Calculated properties

We ran HISS on the (100) surface of Zr6MoRh (I4/mmm) (11.6 Å film) and found that its work function is 4.0 eV.

We ran DFT (PBEsol) on GaTlS2 (I222) and found that its hole mass (harmonic mean over directions) is 0.492 m_e and its highest zone-centre vibration of the computed cell is 337.0 cm⁻¹.

We ran PET-OMat-S (machine-learned potential) on a Zn-on-Cu substitution (next to 4 Al, 4 Cu and 3 Ir) in Al3Cu4Ir3 (P-1) (1 of 12 replaced) and found that its substitution energy is -0.1 eV.

We ran DFT (r2SCAN) on a neutral Si monovacancy (next to 4 Ge) in Ge10Si3C3 (P3m1) (48-atom supercell) (remark: doubtful: a label or description may not fit the structure that was computed) and found that its density of states within about 0.4 eV of the Fermi level is 0.167 states/eV per atom.

When a (010)-oriented Ni2CoMo3Si3 surface (Imm2) (film thickness 6.1 Å) is calculated with DFT-LDA (remark: doubtful: it includes the strain energy of another functional's geometry), the surface energy is 2.3 J/m².

When Ga4Rh3 (R-3m) is calculated with OFR2, the density of states within about 0.4 eV of the Fermi level is 0.438 states/eV per atom.

When IrHf6Sb2 (P31m) is calculated with TM, the density of states within about 0.4 eV of the Fermi level is 0.620 states/eV per atom.

When the (10-10) surface of MgCuP (P-62m) (16.3 Å film) is calculated with DFT (r2SCAN) (remark: doubtful), the work function is 2.9 eV.